Calculated properties

ZrO2, tetragonal, S.G. P42/nmc, stress-free | r2SCAN+rVV10 | Born effective charge Z* of Zr (average) 5.45 e | Born effective charge Z* of O (average) -2.73 e